First-principles data

We ran r²SCAN+U on orthorhombic NiCoFeO4 (space group Imma) (calculated at 600 K) and found that its κL along a is 18 W/m·K, its phonon thermal conductivity along b is 16 W/m·K and its κph ∥ c is 16 W/m·K.